| compound | symmetry | theory | remark | heat of formation [eV atom⁻¹] |
|---|---|---|---|---|
| InGaAsBi | Pmm2 | DFT (LDA) | - | -0.07 |
| MgAu6Zn | P4/mmm | LAK | doubtful: it includes the strain energy of another functional's geometry | -0.15 |
| Ni3Au | Fm-3m | PW91 | doubtful: it includes the strain energy of another functional's geometry | 0.18 |
| Mg3O2Te | P-3m1 | SevenNet-0 (machine-learned potential) | doubtful: it relaxed to a cell whose proportions differ from the given one's by over 8% | -1.70 |